Relaxed structures from a DFT study of O on S's site at the Zn core of the 30° Shockley partial in ZnS (F-43m)

They can include metastable forms and reference structures, such as a clean host or a free molecule. Learned potentials proposed many of the starting structures, and made any amorphous part.

The defect in the dipole's cell (OS287Zn288, charge -1, net moment 1 μB), relaxed in r2SCAN:
576
Lattice="20.4859 -18.6917 0.9476 19.2474 18.6917 -1.1336 0 0 15.2456" pbc="T T T"
Zn 12.669 9.677 -0.458
Zn 25.905 9.76 -0.523
S 12.693 12.033 -0.45
S 25.898 12.07 -0.483
S 21.561 5.832 -0.37
Zn 17.112 6.578 -0.367
Zn 23.75 6.624 -0.437
S 17.102 8.921 -0.396
S 23.719 8.944 -0.443
Zn 19.305 9.707 -0.394
S 19.316 12.042 -0.37
Zn 14.91 12.798 -0.379
Zn 21.523 12.837 -0.399
Zn 21.628 3.501 -0.287
S 21.554 15.169 -0.33
Zn 17.178 15.934 -0.288
Zn 19.611 0.389 -0.101
Zn 12.994 0.329 -0.026
Zn 17.562 -2.727 0.088
Zn 24.241 -2.662 0.091
S 15.393 -3.522 0.167
S 28.748 -3.411 0.195
Zn 28.737 -5.792 0.295
S 13.261 -6.669 0.36
Zn 11.037 -2.733 0.391
Zn 8.858 -5.842 0.558
S 8.841 -3.544 0.642
S 35.443 -3.548 0.647
Zn 30.989 -2.768 0.554
Zn 4.518 -2.709 0.748
S 37.778 -0.415 0.778
Zn 35.608 0.381 0.834
S 4.583 -0.375 0.855
S 31.194 -0.405 0.869
Zn 2.422 0.409 0.924
Zn 9.139 0.309 0.964
S 35.737 2.712 1.002
Zn 4.833 3.519 1.098
Zn 31.399 3.585 1.103
S 9.328 2.678 1.221
S 31.425 5.883 1.189
Zn 29.242 0.611 1.263
S 29.169 2.859 1.294
Zn 25.027 3.439 1.292
Zn 7.122 6.601 1.252
Zn 27.026 6.672 1.341
S 11.562 5.765 1.413
S 24.884 5.777 1.424
S 27.013 8.975 1.367
Zn 24.814 12.865 1.433
Zn 11.578 3.376 1.462
S 18.246 5.822 1.545
Zn 13.769 6.545 1.494
Zn 20.439 6.604 1.53
S 13.778 8.904 1.457
S 20.416 8.936 1.51
Zn 15.986 9.681 1.508
Zn 22.615 9.725 1.469
S 16.009 12.027 1.528
S 22.614 12.052 1.499
Zn 18.219 12.814 1.542
S 16.128 2.708 1.603
S 22.814 2.728 1.582
Zn 18.313 3.486 1.627
S 18.262 15.153 1.612
Zn 20.476 15.956 1.586
S 27.275 -0.339 1.717
S 20.746 -0.389 1.812
Zn 16.315 0.374 1.812
Zn 22.909 0.408 1.777
S 14.169 -0.412 1.884
S 23.082 -15.944 2.034
S 18.698 -3.501 1.998
S 25.36 -3.467 2.021
Zn 20.882 -2.72 1.973
Zn 27.559 -2.697 2.05
Zn 18.697 -15.176 2.072
S 18.76 -12.843 2.136
S 25.375 -12.824 2.119
Zn 20.968 -12.05 2.105
S 20.989 -9.712 2.121
Zn 23.194 -8.932 2.124
S 16.559 -6.619 2.148
S 23.19 -6.588 2.084
Zn 18.747 -5.83 2.086
Zn 25.395 -5.82 2.118
Zn 14.262 -2.731 2.067
Zn 14.389 -12.054 2.217
S 27.622 -9.727 2.189
Zn 16.578 -8.941 2.168
S 29.846 -6.597 2.221
S 14.385 -9.741 2.254
Zn 29.837 -8.968 2.278
Zn 12.159 -5.875 2.271
S 12.127 -3.587 2.259
Zn 9.97 -8.947 2.394
S 9.955 -6.643 2.445
Zn 32.074 -5.878 2.396
S 32.109 -3.521 2.469
S 5.581 -3.509 2.64
Zn 34.347 -2.769 2.555
Zn 7.797 -2.696 2.568
S 34.478 -0.421 2.727
Zn 38.877 0.391 2.692
S 1.317 -0.395 2.823
S 7.837 -0.388 2.75
Zn 5.707 0.407 2.765
Zn 32.339 0.425 2.793
Zn 34.659 3.515 2.91
S 5.931 2.748 3.004
S 32.437 2.74 3.004
Zn 8.204 3.44 3.112
Zn 30.342 6.669 3.114
S 8.221 5.813 3.166
S 28.14 5.913 3.245
Zn 28.116 3.619 3.256
Zn 10.448 6.552 3.302
Zn 23.766 6.582 3.342
S 10.453 8.926 3.251
Zn 25.907 9.752 3.282
S 25.898 12.063 3.325
S 12.77 2.67 3.411
S 25.997 2.736 3.362
S 14.915 5.803 3.411
S 21.57 5.825 3.429
Zn 17.115 6.577 3.447
S 17.104 8.919 3.416
S 23.727 8.916 3.353
Zn 12.668 9.682 3.355
Zn 19.306 9.704 3.419
S 12.688 12.04 3.362
S 19.318 12.04 3.443
Zn 14.907 12.801 3.434
Zn 21.524 12.835 3.413
S 19.475 2.719 3.531
Zn 14.961 3.452 3.489
Zn 21.664 3.5 3.487
S 21.555 15.167 3.481
Zn 17.174 15.936 3.525
Zn 26.165 0.435 3.634
S 10.935 -0.542 3.701
S 17.451 -0.397 3.729
S 24.022 -0.397 3.702
Zn 19.615 0.39 3.702
Zn 12.995 0.329 3.786
Zn 21.992 -15.168 3.943
S 22.009 -3.498 3.894
Zn 17.564 -2.725 3.896
Zn 24.202 -2.729 3.912
S 19.775 -15.964 3.972
S 22.061 -12.828 4.007
Zn 17.669 -12.058 4.047
Zn 24.279 -12.052 4.023
S 24.303 -9.704 4.033
Zn 19.878 -8.942 4.027
S 19.863 -6.61 3.995
S 26.525 -6.582 4.037
Zn 22.06 -5.834 3.985
S 15.395 -3.516 3.976
S 28.743 -3.421 4.008
S 15.466 -12.854 4.115
S 17.679 -9.73 4.069
Zn 26.52 -8.942 4.085
Zn 15.441 -5.834 4.056
Zn 28.735 -5.804 4.108
Zn 13.285 -8.96 4.17
S 13.267 -6.655 4.17
Zn 11.037 -2.734 4.201
S 11.079 -9.718 4.29
Zn 8.858 -5.845 4.367
Zn 30.983 -2.765 4.373
S 8.841 -3.547 4.452
S 35.437 -3.545 4.459
Zn 4.518 -2.71 4.559
S 37.762 -0.413 4.587
Zn 35.587 0.38 4.648
S 4.585 -0.376 4.666
S 31.178 -0.399 4.68
Zn 2.424 0.409 4.735
Zn 9.14 0.309 4.776
S 35.723 2.712 4.808
Zn 4.833 3.517 4.909
S 9.33 2.678 5.033
Zn 31.45 3.591 4.951
S 31.439 5.891 5.007
Zn 7.121 6.598 5.063
Zn 29.244 0.625 5.166
S 29.234 2.871 5.158
S 11.563 5.766 5.226
Zn 27.031 6.679 5.164
S 27.015 8.985 5.179
Zn 24.815 12.862 5.242
Zn 11.58 3.377 5.275
Zn 24.901 3.523 5.305
S 24.863 5.841 5.269
Zn 13.771 6.545 5.306
Zn 20.451 6.595 5.34
S 13.778 8.904 5.267
S 20.423 8.928 5.319
Zn 15.987 9.68 5.32
Zn 22.625 9.711 5.269
S 16.009 12.026 5.337
S 22.618 12.042 5.306
S 16.138 2.709 5.412
S 22.743 2.714 5.42
Zn 18.329 3.481 5.431
S 18.256 5.818 5.355
Zn 18.22 12.812 5.353
S 18.263 15.151 5.421
Zn 20.477 15.954 5.397
S 20.724 -0.402 5.621
S 27.294 -0.386 5.577
Zn 16.319 0.374 5.622
Zn 22.889 0.389 5.589
S 14.172 -0.41 5.695
S 23.082 -15.945 5.845
S 18.687 -3.508 5.81
S 25.353 -3.486 5.838
Zn 20.869 -2.731 5.787
Zn 18.687 -15.179 5.882
S 18.756 -12.846 5.946
S 25.374 -12.826 5.93
Zn 20.964 -12.056 5.916
S 20.985 -9.719 5.932
Zn 23.191 -8.942 5.936
S 23.185 -6.6 5.897
Zn 18.743 -5.835 5.899
Zn 25.391 -5.836 5.935
Zn 14.263 -2.729 5.878
Zn 27.564 -2.739 5.889
Zn 14.4 -12.048 6.035
S 27.621 -9.73 6
Zn 16.581 -8.941 5.982
S 16.555 -6.62 5.96
S 29.844 -6.599 6.035
S 14.39 -9.737 6.067
Zn 29.835 -8.969 6.09
Zn 12.161 -5.87 6.084
S 12.128 -3.583 6.071
Zn 9.973 -8.938 6.21
Zn 32.068 -5.869 6.211
S 9.956 -6.635 6.257
S 32.099 -3.512 6.288
Zn 34.337 -2.765 6.367
Zn 7.797 -2.696 6.379
S 5.582 -3.511 6.45
S 34.461 -0.42 6.541
Zn 38.878 0.39 6.496
S 1.317 -0.396 6.631
S 7.838 -0.389 6.561
Zn 5.708 0.407 6.577
Zn 32.31 0.417 6.652
Zn 34.67 3.514 6.733
S 5.931 2.748 6.816
S 32.461 2.737 6.846
Zn 8.204 3.441 6.924
Zn 30.343 6.667 6.933
S 8.22 5.814 6.978
Zn 28.112 3.619 7.097
S 28.137 5.919 7.06
Zn 10.446 6.554 7.113
S 10.451 8.928 7.065
Zn 25.909 9.76 7.095
S 25.9 12.071 7.137
S 12.777 2.672 7.222
S 14.92 5.803 7.221
Zn 23.753 6.614 7.19
S 17.109 8.917 7.226
S 23.724 8.939 7.177
Zn 12.667 9.681 7.164
Zn 19.313 9.699 7.229
S 12.689 12.037 7.169
Zn 14.907 12.8 7.242
Zn 21.528 12.828 7.222
S 25.985 2.749 7.252
Zn 14.971 3.452 7.3
Zn 21.639 3.496 7.335
S 21.567 5.824 7.252
Zn 17.123 6.573 7.257
S 19.32 12.036 7.252
S 21.556 15.162 7.291
Zn 17.175 15.935 7.332
S 19.458 2.713 7.357
S 10.937 -0.538 7.513
S 17.447 -0.401 7.544
S 23.996 -0.403 7.508
Zn 19.612 0.383 7.519
Zn 26.138 0.441 7.455
Zn 12.998 0.331 7.598
S 22.001 -3.504 7.704
Zn 17.56 -2.727 7.71
Zn 24.195 -2.733 7.725
S 19.771 -15.965 7.78
Zn 21.989 -15.17 7.754
S 22.059 -12.83 7.819
Zn 24.277 -12.056 7.835
S 24.302 -9.709 7.846
Zn 19.879 -8.945 7.84
S 19.86 -6.613 7.807
Zn 22.056 -5.839 7.797
S 15.392 -3.518 7.789
S 28.746 -3.434 7.834
S 15.472 -12.854 7.93
Zn 17.672 -12.058 7.861
S 17.68 -9.73 7.882
Zn 26.519 -8.948 7.898
S 26.525 -6.59 7.851
Zn 15.44 -5.835 7.869
Zn 28.736 -5.807 7.926
Zn 13.285 -8.96 7.983
S 13.266 -6.655 7.983
Zn 11.039 -2.73 8.013
S 11.079 -9.717 8.103
Zn 8.859 -5.839 8.18
Zn 30.982 -2.712 8.196
S 8.843 -3.542 8.264
S 35.44 -3.547 8.264
Zn 4.519 -2.712 8.37
S 37.774 -0.415 8.392
Zn 35.602 0.379 8.445
S 4.584 -0.377 8.477
S 31.113 -0.371 8.511
Zn 2.422 0.408 8.545
Zn 9.14 0.309 8.587
S 35.733 2.71 8.627
Zn 4.833 3.518 8.721
S 9.33 2.679 8.844
Zn 31.418 3.578 8.78
S 31.441 5.886 8.822
Zn 7.121 6.6 8.876
S 29.217 2.874 8.978
S 11.564 5.766 9.035
Zn 27.028 6.687 8.978
S 27.014 8.993 8.991
Zn 11.58 3.377 9.083
S 24.864 5.841 9.1
Zn 13.771 6.545 9.114
S 13.779 8.904 9.076
S 20.423 8.928 9.135
Zn 15.987 9.68 9.127
Zn 22.624 9.714 9.097
S 16.009 12.027 9.147
S 22.618 12.044 9.123
Zn 24.816 12.863 9.056
S 16.141 2.709 9.23
Zn 24.918 3.52 9.215
S 18.256 5.818 9.171
Zn 20.452 6.595 9.162
Zn 18.22 12.813 9.161
S 18.262 15.152 9.23
Zn 20.477 15.954 9.205
S 22.753 2.713 9.256
Zn 18.332 3.481 9.26
S 20.727 -0.401 9.438
S 27.213 -0.404 9.362
Zn 16.32 0.374 9.437
Zn 22.896 0.386 9.412
S 14.173 -0.41 9.508
Zn 29.249 0.632 9.531
S 18.686 -3.508 9.623
S 25.339 -3.499 9.649
Zn 20.869 -2.73 9.599
S 23.081 -15.945 9.655
Zn 18.692 -15.179 9.696
S 25.374 -12.825 9.743
Zn 20.965 -12.057 9.729
S 20.984 -9.72 9.745
Zn 23.19 -8.945 9.748
S 23.18 -6.605 9.709
Zn 18.743 -5.835 9.711
Zn 25.385 -5.841 9.745
Zn 14.264 -2.728 9.692
Zn 27.542 -2.72 9.689
S 18.758 -12.846 9.76
Zn 14.397 -12.051 9.848
S 27.621 -9.728 9.815
Zn 16.581 -8.942 9.794
S 16.556 -6.621 9.772
S 14.391 -9.738 9.879
Zn 29.834 -8.964 9.905
S 29.842 -6.593 9.856
Zn 12.161 -5.869 9.897
S 12.129 -3.582 9.883
Zn 9.973 -8.936 10.022
Zn 32.071 -5.873 10.017
S 9.957 -6.632 10.069
S 32.112 -3.522 10.087
Zn 34.348 -2.768 10.176
Zn 7.798 -2.696 10.191
S 5.582 -3.51 10.263
S 34.506 -0.427 10.341
Zn 38.878 0.39 10.308
S 1.318 -0.396 10.442
S 7.837 -0.388 10.373
Zn 5.707 0.407 10.387
Zn 32.346 0.373 10.411
Zn 34.654 3.506 10.545
S 5.931 2.748 10.627
S 32.453 2.711 10.662
Zn 8.203 3.44 10.734
Zn 30.34 6.673 10.737
S 8.221 5.813 10.789
Zn 28.146 3.655 10.907
S 28.131 5.949 10.88
Zn 10.447 6.552 10.923
S 10.454 8.925 10.874
Zn 25.907 9.756 10.911
S 12.771 2.671 11.032
S 14.915 5.803 11.032
Zn 23.766 6.592 11.029
S 17.104 8.92 11.036
S 23.726 8.924 11.001
Zn 12.669 9.68 10.974
Zn 19.307 9.704 11.039
S 12.691 12.035 10.979
S 25.899 12.067 10.951
Zn 21.524 12.836 11.033
S 26.021 2.741 11.15
Zn 14.963 3.453 11.11
S 21.572 5.824 11.075
Zn 17.116 6.577 11.066
S 19.318 12.04 11.063
Zn 14.908 12.799 11.053
S 21.554 15.168 11.102
Zn 17.177 15.935 11.144
S 19.484 2.72 11.182
Zn 21.677 3.498 11.179
S 10.935 -0.54 11.325
S 23.998 -0.399 11.34
Zn 19.617 0.389 11.333
Zn 26.153 0.409 11.284
S 17.452 -0.397 11.358
Zn 12.996 0.329 11.409
S 22.003 -3.501 11.517
Zn 17.565 -2.724 11.523
Zn 24.195 -2.725 11.533
S 19.777 -15.965 11.593
Zn 21.993 -15.167 11.566
S 22.062 -12.827 11.632
Zn 24.28 -12.05 11.648
S 19.862 -6.611 11.62
Zn 22.058 -5.835 11.608
S 15.396 -3.516 11.602
S 28.744 -3.391 11.649
S 15.47 -12.86 11.743
Zn 17.67 -12.061 11.673
S 17.68 -9.732 11.695
S 24.305 -9.702 11.659
Zn 19.878 -8.944 11.652
Zn 26.521 -8.936 11.712
S 26.528 -6.576 11.665
Zn 15.443 -5.833 11.681
Zn 28.733 -5.775 11.74
Zn 13.288 -8.958 11.794
S 13.268 -6.653 11.795
Zn 11.038 -2.732 11.826
S 11.082 -9.711 11.914
Zn 8.858 -5.842 11.993
Zn 31.004 -2.749 11.994
S 8.842 -3.544 12.077
S 35.442 -3.548 12.079
Zn 4.518 -2.71 12.181
S 37.777 -0.415 12.208
Zn 29.241 0.65 12.159
S 4.584 -0.376 12.288
S 31.267 -0.427 12.338
Zn 35.603 0.377 12.263
Zn 9.139 0.309 12.398
Zn 2.422 0.409 12.356
S 35.738 2.709 12.435
Zn 4.834 3.519 12.532
Zn 31.397 3.575 12.579
S 31.433 5.881 12.627
S 9.328 2.678 12.655
Zn 7.122 6.601 12.687
S 29.193 2.863 12.822
S 11.563 5.765 12.847
Zn 27.018 6.684 12.802
S 27.011 8.987 12.81
Zn 11.578 3.376 12.895
S 24.878 5.79 12.939
Zn 13.769 6.545 12.926
S 13.778 8.904 12.888
S 20.417 8.936 12.944
Zn 15.986 9.681 12.939
Zn 22.615 9.725 12.901
S 22.614 12.053 12.932
Zn 24.815 12.865 12.867
S 16.13 2.709 13.037
S 18.247 5.822 12.98
Zn 20.441 6.603 12.971
S 16.009 12.027 12.959
Zn 18.219 12.814 12.973
S 18.263 15.153 13.044
Zn 20.477 15.956 13.018
S 22.82 2.725 13.105
Zn 18.316 3.485 13.06
S 27.36 -0.26 13.23
Zn 16.318 0.374 13.248
Zn 22.894 0.4 13.232
Zn 25.033 3.451 13.182
S 14.171 -0.412 13.319
S 20.733 -0.393 13.255
S 18.695 -3.503 13.437
Zn 20.878 -2.723 13.413
S 23.083 -15.944 13.467
Zn 18.695 -15.177 13.505
Zn 20.968 -12.049 13.54
S 23.196 -6.583 13.521
Zn 18.746 -5.831 13.523
S 25.372 -3.45 13.456
Zn 14.263 -2.73 13.503
Zn 27.559 -2.613 13.502
S 18.762 -12.843 13.571
S 25.375 -12.824 13.554
S 20.991 -9.711 13.557
S 27.622 -9.727 13.625
Zn 16.579 -8.941 13.605
Zn 23.196 -8.927 13.56
S 16.559 -6.62 13.584
Zn 25.4 -5.803 13.556
Zn 14.392 -12.054 13.656
S 14.388 -9.741 13.691
Zn 29.836 -8.965 13.712
S 29.846 -6.594 13.657
Zn 12.159 -5.873 13.708
S 12.128 -3.585 13.695
Zn 9.97 -8.943 13.834
Zn 32.076 -5.884 13.831
S 9.956 -6.639 13.882
S 32.118 -3.533 13.906
Zn 34.35 -2.768 13.989
Zn 7.797 -2.695 14.003
S 5.581 -3.509 14.074
Zn 38.879 0.391 14.122
S 7.836 -0.388 14.184
S 34.503 -0.424 14.17
Zn 5.706 0.407 14.199
Zn 32.355 0.42 14.229
S 1.319 -0.395 14.255
Zn 34.675 3.516 14.35
S 5.931 2.749 14.439
S 32.468 2.733 14.457
Zn 8.203 3.44 14.546
Zn 30.302 6.623 14.54
S 8.221 5.813 14.6
Zn 27.881 3.521 14.68
S 28.094 5.839 14.683
Zn 10.447 6.552 14.735
S 10.454 8.925 14.684
S 12.769 2.67 14.844
S 14.913 5.804 14.844
O 26.021 2.762 14.871
Zn 14.96 3.454 14.921
Zn 26.153 0.743 14.994
S 19.453 2.718 14.979
S 10.934 -0.541 15.136
S 24.088 -0.307 15.135
S 17.448 -0.4 15.169
S 22.043 -3.46 15.327
S 19.776 -15.964 15.405
Zn 21.993 -15.167 15.377
S 22.062 -12.826 15.442
S 19.878 -6.594 15.43
Zn 22.075 -5.804 15.417
Zn 17.675 -12.053 15.482
Zn 24.28 -12.049 15.458
S 17.687 -9.724 15.505
S 24.305 -9.7 15.468
Zn 19.885 -8.93 15.462
Zn 26.521 -8.937 15.52
S 26.528 -6.576 15.471
Zn 15.435 -5.84 15.491
S 15.474 -12.852 15.551
Zn 13.269 -8.977 15.603
S 11.062 -9.752 15.723
